With DFT (r2SCAN), we obtain for TiGe (Cmcm) a shear modulus of 69 GPa and a Young's modulus of 177 GPa.